CuMgMn₄Ge₂O₁₂ (space group P1, No. 1) by DFT (r2SCAN) (remark: the magnetic order is undecided) => maximum local moment m_max 3.87 μB, Js 0.00 T, absolute spin polarisation at the Fermi level 0.0 %, energy gain of the FM state over the most stable alternative spin configuration -68 meV per magnetic atom
Fe3ScO6 (space group Pna21) by DFT (r2SCAN) => mean atomic volume 11.1 Å³/atom
HfTaC₂ (space group R3̄m, No. 166) by DFT (r2SCAN) => density ρ 13.58 g/cm³, signed distance to the hull of all other phases (positive above) -14 meV atom⁻¹, cohesive energy 8.32 eV/atom, N(EF) 0.27 per eV per atom; vs experimental value: Ta0.5Hf0.5C (alloy, rock salt, Fm-3m): density = 13.6 g/cm³ (X-ray diffraction)
CsBaTa₂S₆ (space group P3̄m1, No. 164) by DFT (r2SCAN) => mean atomic volume 25.5 Å³/atom